Simulation summary

β-Ga₂O₃ (C2/m, No. 12), O vacancy, charge 0, on the O site with 3 Ga at 1.84 to 1.94 Å, atom: O with 3 Ga at 1.84 to 1.96 Å, 2.8 Å from the defect / HSE06 ΔSCF on r²SCAN geometries (remark: such values missed their lab check) / ΔE_B(O 1s) relative to the same site in the perfect lattice 0.18 eV / O 1s core-level binding energy shift relative to the average over O sites in the perfect crystal -0.05 eV
α-cristobalite SiO₂(101) slab terminated by 2.4 Me3SiO and 2.4 OH groups per nm² of surface, O atom (in C3H6O2; bonded to H and C) of reacted EtCOOH (turned into C4H9O2 (with CH3 from the slab, on Si)), surface concentration Γ = 0.61 nm⁻² / r²SCAN ΔSCF on r²SCAN+rVV10 geometries (remark: not checked against measurements; one of several forms of this termination; other products may be lower) / core-level O 1s binding-energy shift (relative to O bonded to H and C in gaseous EtCOOH) -2.37 eV / initial-state part of the O 1s shift (relative to O bonded to H and C in gaseous EtCOOH) -1.38 eV / final-state (screening) part of the O 1s shift (relative to O bonded to H and C in gaseous EtCOOH) -0.99 eV
monoclinic ZrO2 (P21/c), Si on Zr's site next to interstitial H, charge +1, atom: O with 1 H at 0.99 Å, 3 Zr at 2.19 to 2.32 Å and 1 O at 2.68 Å, 1.0 Å from the defect / PBEsol ΔSCF on r²SCAN geometries (remark: such values missed their lab check) / ΔE_B(O 1s) relative to the same site in the perfect lattice 1.31 eV / O 1s core-level binding energy shift relative to the average over O sites in the perfect crystal 1.53 eV
low-density non-crystalline InGaZnO₄ (mass density 5.24 g/cm³), O atom (neighbours Zn at 1.90 Å (which has 4 O), In at 2.08 Å (4 O), Zn at 2.16 Å (4 O), In at 2.23 Å (5 O); 3.98 Å from the defect) at an O vacancy (charge +2; the missing O was bonded to 3 In and 1 Zn; nearest metals In at 2.4 Å, In at 2.6 Å, Zn at 2.8 Å, In at 3.2 Å and Zn at 3.3 Å) / r²SCAN ΔSCF (remark: not checked against measurements; a learned potential made the glass; includes a lasting rearrangement of the glass; without the cell's charged background, about 0.2 eV higher per unit of positive charge) / XPS chemical shift ΔE_b of the O 1s level relative to its mean in the defect-free film -0.12 eV
SiO2 on Si(001) under 1.5% biaxial tension, O atom (bonded to 2 Si at 1.56 to 1.75 Å with an angle of 161°; 2.3 Å from the defect's centre; 4.9 Å into the amorphous SiO2 from the interface) at interstitial H (charge -1; 5.3 Å into the amorphous SiO2 from the interface) in a stack / r²SCAN ΔSCF on HSE06 geometries (remark: atoms' shifts narrowly missed their lab check; one small model of the interface) / ΔE_B(O 1s) referenced to the average line position inside the a-SiO₂ layer without the defect -2.63 eV
non-crystalline HfO₂ layer over a non-crystalline InGaZnO₄ underlayer, O atom (bonded to 3 Ga at 1.88 to 2.00 Å; 2.9 Å from the defect's centre; 4.8 Å into the amorphous InGaZnO4 from the interface) at an O vacancy (charge 0; 6.5 Å into the amorphous InGaZnO4 from the interface) in a stack / PBEsol ΔSCF on HSE06 geometries (remark: atoms' shifts narrowly missed their lab check; one small model of the interface) / defect-induced shift in the O 1s binding energy of the same atom -0.35 eV / O 1s initial-state shift referenced to the same atom without the defect -0.09 eV / core-hole screening contribution to the O 1s shift with respect to the same atom in the absence of the defect -0.26 eV
amorphous La2O3 on amorphous SiO2, O atom (bonded to 4 La at 2.23 to 2.73 Å; 1.6 Å into the amorphous La2O3 from the interface) in a stack / PBEsol ΔSCF on HSE06 geometries (remark: atoms' shifts narrowly missed their lab check; one small model of the interface) / O 1s chemical shift from the average binding energy in the bulk-like region of the amorphous La₂O₃ 0.42 eV / initial-state ΔBE(O 1s) vs. mean line in the a-La₂O₃ interior 0.26 eV / final-state contribution to the O 1s core-level shift relative to the mean line inside the amorphous La₂O₃ 0.16 eV
amorphous In-Ga-Zn-O (In:Ga:Zn = 3:1:1), O atom (of a hydroxyl; neighbours In at 2.23 Å (which has 6 O), In at 2.31 Å (6 O), In at 2.32 Å (7 O); H at 0.981 Å; 0.98 Å from the defect) at interstitial H (charge -1; as a hydroxyl; nearest metals In at 2.5 Å, In at 2.6 Å, In at 2.7 Å, Zn at 2.8 Å and In at 2.8 Å) / HSE06 ΔSCF on r²SCAN geometries (remark: a learned potential made the glass; metals trap two of the electrons, and in HSE06 such forms are almost never as stable as charge +1; includes a lasting rearrangement of the glass; without the cell's charged background, about 0.2 eV higher per unit of positive charge) / XPS chemical shift ΔE_b of the O 1s level relative to its mean in the defect-free film 1.16 eV
amorphous In-Ga-Zn-O (In:Ga:Zn = 4:2:3), O atom (neighbours Ga at 1.82 Å (which has 4 O), Zn at 2.06 Å (4 O), Zn at 2.06 Å (4 O), In at 2.33 Å (5 O); 3.4 Å from the defect) at an O vacancy holding one H (charge +1; as H on metal; the missing O was bonded to 3 In; nearest metals In at 2.0 Å, In at 2.5 Å, Zn at 2.8 Å, In at 2.9 Å and In at 3.3 Å) / HSE06 ΔSCF on r²SCAN geometries (remark: not checked against measurements; a learned potential made the glass; without the cell's charged background, about 0.2 eV higher per unit of positive charge) / XPS chemical shift ΔE_b of the O 1s level relative to its mean in the defect-free film 0.74 eV
alpha-Al₂O₃ (R3̄c, No. 167), Cl–Cl complex (Cl_O–Cl_O), charge 0, atom: O with 3 Al at 1.78 to 1.91 Å, 2.2 Å from the defect / r²SCAN ΔSCF (remark: such values missed their lab check) / binding-energy shift of the O 1s photoemission peak from its position in the defect-free material -0.93 eV / initial-state component of the oxygen 1s XPS chemical shift, referenced to the defect-free host -0.88 eV / final-state term of the O 1s CLS (referenced to the defect-free bulk) -0.05 eV
clean (110)-oriented RuAl surface, O atom (in C5MoO5; bonded to C and Mo) of reacted Mo(CO)6 (split into C5MoO5 (on Al and Ru) and CO (on Al and Ru)), surface concentration Γ = 1.00 nm⁻² / PBEsol ΔSCF on r²SCAN+rVV10 geometries (remark: not checked against measurements; other products may be lower) / shift in oxygen 1s binding energy, referred to the vacuum level by adding the adsorbate-free surface's work function, from that of oxygen bonded to carbon in molybdenum hexacarbonyl vapor -3.85 eV
amorphous In-Ga-Zn oxide (In:Ga:Zn = 1:1:2), O atom (neighbours In at 2.13 Å (which has 5 O), In at 2.21 Å (5 O), In at 2.23 Å (6 O), In at 2.27 Å (6 O); 2.52 Å from the defect) at interstitial H (charge -1; as H on metal; nearest metals Zn at 1.5 Å, In at 2.0 Å, In at 3.3 Å, Zn at 3.6 Å and In at 3.7 Å) / HSE06 ΔSCF on r²SCAN geometries (remark: not checked against measurements; a learned potential made the glass; usually not the lowest form at this charge; includes a lasting rearrangement of the glass; without the cell's charged background, about 0.2 eV higher per unit of positive charge) / XPS chemical shift ΔE_b of the O 1s level relative to its mean in the defect-free film -0.77 eV